Calculated properties

| Formula | Case | Theory | net Hirshfeld charge on the Si atom [e] | Hirshfeld fragment charge per coordinated methyl group [e] | net Hirshfeld charge on the Br atom [e] |
|---|---|---|---|---|---|
| gaseous SiMe3Br | name: bromotrimethylsilane | ωB97X-D3(BJ) | 0.37 | -0.07 | -0.16 |